Simulation summary

hybrid DFT (HSE06) run on Ga3In3N5As [Cm], C_N (site 4 of 5), site fraction 1/15 finished: density of states within about 0.4 eV of the Fermi level = 0.030 states/eV per atom
hybrid DFT (HSE06) run on Sn3ZnZr5 [P63/mcm], Ga_Sn, site fraction 1/12 finished: density of states within about 0.4 eV of the Fermi level = 0.596 states/eV per atom
r2SCAN+SOC run on Y3Zn9Al2 [C2/m], Cd substituting for Al, 1 in 4 finished: density of states within about 0.4 eV of the Fermi level = 0.418 states/eV per atom
DFT-PBEsol run on T′-CuLa2O4 [I4/mmm] finished: density of states within about 0.4 eV of the Fermi level = 0.265 states/eV per atom
optB88-vdW run on Ti6GaSn2 [P31m], neutral C interstitial, 27-atom cell finished: density of states within about 0.4 eV of the Fermi level = 0.961 states/eV per atom
DFT-PBEsol run on Sc5PdGa4 [P4/mmm] finished: density of states within about 0.4 eV of the Fermi level = 0.557 states/eV per atom
DFT (r2SCAN) run on Sn3Y2La3 [P63/mcm], La_Y[0], 32-atom supercell finished: density of states within about 0.4 eV of the Fermi level = 0.859 states/eV per atom
DFT (LDA) run on BiAu3Ca2 [P6/mmm], Mg_Ca (next to 8 Au, 4 Bi and 2 Ca), with 25% magnesium (remark: doubtful) finished: density of states within about 0.4 eV of the Fermi level = 0.344 states/eV per atom
hybrid DFT (HSE06) run on TiCr2 [Fd-3m], Mo substituting for Ti, 1 in 8 finished: density of states within about 0.4 eV of the Fermi level = 0.385 states/eV per atom
hybrid DFT (HSE06) run on Cr3Si-type Mo3Si, Na_Mo, site fraction 1/24 finished: density of states within about 0.4 eV of the Fermi level = 0.380 states/eV per atom
DFT-PBEsol run on PtGe2 [Pnnm] finished: density of states within about 0.4 eV of the Fermi level = 0.377 states/eV per atom
HSE12s run on Sn2GeSi2 [P-1], Pb_Sn (next to 1 Ge, 2 Si and 1 Sn), site fraction 1/12 finished: density of states within about 0.4 eV of the Fermi level = 0.042 states/eV per atom
optB86b-vdW run on Mg2RuPt9 [P4/mmm] finished: density of states within about 0.4 eV of the Fermi level = 0.978 states/eV per atom
DFT (r2SCAN) run on Al8Ca3Ba [Cm] finished: density of states within about 0.4 eV of the Fermi level = 0.475 states/eV per atom
MS1 run on cubic MoBaO3 finished: density of states within about 0.4 eV of the Fermi level = 0.380 states/eV per atom
SG4 run on Mo2TiWSe8 [Imm2], Mo_Se[0] (site 4 of 4), 24-atom supercell finished: density of states within about 0.4 eV of the Fermi level = 0.209 states/eV per atom
DFT (r2SCAN) run on RuNb5 [Cmmm] finished: density of states within about 0.4 eV of the Fermi level = 0.805 states/eV per atom
DFT-PBEsol run on SnTi2 [P63/mmc], W_Sn, site fraction 1/12 finished: density of states within about 0.4 eV of the Fermi level = 1.016 states/eV per atom
optPBE-vdW run on NiMo3 [Pm-3n], Pd_Ni, site fraction 1/8 finished: density of states within about 0.4 eV of the Fermi level = 1.073 states/eV per atom
HSE03 run on Pd9Al2Bi [P4/mmm], neutral Pd-on-Al antisite, 48-atom cell finished: density of states within about 0.4 eV of the Fermi level = 0.473 states/eV per atom
hybrid DFT (HSE06) run on Ni4Pt3Co3Fe2 [P-1] finished: density of states within about 0.4 eV of the Fermi level = 0.337 states/eV per atom, spin polarisation near the Fermi level = -32.86 %, largest spin moment on one atom = 3.451 μB
HSEsol run on Nb5ZrC5 [P-1] finished: density of states within about 0.4 eV of the Fermi level = 0.294 states/eV per atom
DFT (r2SCAN) run on HfTiCu2Ge4 [P4mm], neutral Ti vacancy, 32-atom cell finished: density of states within about 0.4 eV of the Fermi level = 0.392 states/eV per atom
hybrid DFT (HSE06) run on Zn9Hf2Sc [C2/m], Cd_Zn (site 2 of 3), site fraction 1/27 finished: density of states within about 0.4 eV of the Fermi level = 0.497 states/eV per atom
MS-PBEl run on D019 Ir3W [P63/mmc], Rh_W, site fraction 1/6 finished: density of states within about 0.4 eV of the Fermi level = 0.699 states/eV per atom
hybrid DFT (HSE06) run on Ga2TaTi3C2 [P3m1], Cl_C (next to 6 Ti), site fraction 1/8 finished: density of states within about 0.4 eV of the Fermi level = 0.275 states/eV per atom
DFT (r2SCAN) run on Sc2C [P-3m1], B substituting for C, 1 in 9 finished: density of states within about 0.4 eV of the Fermi level = 0.738 states/eV per atom
HISS run on Zn3FeY4 [P4/mmm], Zn_Y[0] (8-fold site), 32-atom supercell (remark: doubtful: the cells may be in different spin or electronic states, so their differences needn't come from the stated change) finished: density of states within about 0.4 eV of the Fermi level = 0.497 states/eV per atom, spin polarisation near the Fermi level = -0.60 %, net spin moment of the cell = 6.818 μB, largest spin moment on one atom = 2.796 μB
optB88-vdW run on CuRuW2Nb4 [R-3m], Ta_W, site fraction 1/8 finished: density of states within about 0.4 eV of the Fermi level = 0.621 states/eV per atom
DFT (r2SCAN) run on CuRu2Ti3 [P4/mmm] finished: density of states within about 0.4 eV of the Fermi level = 0.635 states/eV per atom
hybrid DFT (HSE06) run on B2 ZnYb [Pm-3m], Li_Zn, site fraction 1/16 (remark: doubtful) finished: density of states within about 0.4 eV of the Fermi level = 0.557 states/eV per atom
DFT (r2SCAN) run on Pd2Si [P31m], In substituting for Pd (11-fold site), 1 in 18 finished: density of states within about 0.4 eV of the Fermi level = 0.200 states/eV per atom